Simulation summary

Crystal; Space group; Theory; Remark; Result
TiWO5; Pmc21; PET-OMAD-S (machine-learned potential); without LO-TO splitting; maximum zone-center phonon frequency (no LO-TO splitting) 1034 1/cm
ThSb2; P4/nmm; LAK; -; DOS within ~0.2 eV of EF 0.361 states/eV per atom
NbSi5C6; P3m1; WC; -; DOS within ~0.4 eV of EF 0.203 states/eV per atom
CdSiS2; P-6m2; PBEsol; -; DOS within ~0.2 eV of EF 0.211 states/eV per atom